First-principles data

Formula & Space group & System & Functional & Median photon energy of the optical transitions [eV] \\
\hline
Rb2CdZnF6 & Fm-3m, #225 & Hg_Cd, 1-in-4 replacement & PBEsol & 12.94 \\